First-principles data

We ran HSE06 on an Ir(Ga) center in wurtzite GaN (charge 0, spin 1, about Cs symmetry, nucleus: Ga with 4 N at 1.94 to 1.97 Å, 3.26 Å from the atom with the most spin) (remark: the isotropic part lacks core polarization) and found that its isotropic ⁶⁹Ga hyperfine coupling a is 17.3 MHz and its axial ⁶⁹Ga hyperfine coupling b (A∥ = a + 2b) is 1.08 MHz. When Ca(Ga)–H(i) in monoclinic Ga2O3 (charge +1, spin 1/2, on the Ga site with 6 O at a mean 2.00 Å, about C1 symmetry, nucleus: Ga with 6 O at 1.94 to 2.07 Å, 4.39 Å from the atom with the most spin) is calculated with HSE06 (remark: the isotropic part lacks core polarization), the isotropic ⁶⁹Ga hyperfine coupling a is -9.81 MHz and the axial ⁶⁹Ga hyperfine coupling b (A∥ = a + 2b) is 0.79 MHz.